Simulation summary

* crystalline MoZrN2 on amorphous ZrO2: DFT-r2SCAN (remark: a learned potential made the glass) vacuum WF of the gate electrode with the dielectric removed 2.899 eV, work of separation W_sep without relaxation 2.806 J m-2
* crystalline Zr3Ti on amorphous HfO2 with 4.5 O/nm² between them: DFT-r2SCAN (remark: a learned potential made the glass) vacuum WF of the gate electrode with the dielectric removed 3.704 eV, work of separation W_sep without relaxation 3.753 J m-2
* a-ZrO₂–crystalline AlTa interface, interfacial oxygen 2 nm⁻²: DFT-r2SCAN (remark: a learned potential made the glass) vacuum WF of the gate electrode with the dielectric removed 4.503 eV, work of separation W_sep without relaxation 3.334 J m-2
* a-HfO₂–crystalline AlIr interface, interfacial oxygen 2 nm⁻²: DFT-r2SCAN (remark: a learned potential made the glass) vacuum WF of the gate electrode with the dielectric removed 4.776 eV, work of separation W_sep without relaxation 3.243 J m-2
* CuPt on amorphous Al2O3: DFT-r2SCAN (remark: a learned potential made the glass) vacuum WF of the gate electrode with the dielectric removed 4.817 eV, work of separation W_sep without relaxation 1.402 J m-2
* a-ZrO₂–crystalline Mo₃W interface, interfacial oxygen 7 nm⁻²: DFT-r2SCAN (remark: a learned potential made the glass) vacuum WF of the gate electrode with the dielectric removed 5.667 eV, work of separation W_sep without relaxation 2.943 J m-2
* a-ZrO₂–Cu₃Ru interface: DFT-r2SCAN (remark: a learned potential made the glass) vacuum WF of the gate electrode with the dielectric removed 4.206 eV, work of separation W_sep without relaxation 1.327 J m-2
* a-HfO₂–largely disordered LuY interface: DFT-r2SCAN (remark: a learned potential made the glass) vacuum WF of the gate electrode with the dielectric removed 3.025 eV, work of separation W_sep without relaxation 4.563 J m-2